Calculated properties

monoclinic NaRbSe3Th [P21/m, No. 11] | r²SCAN+rVV10 | energy of formation: -1.74 eV/atom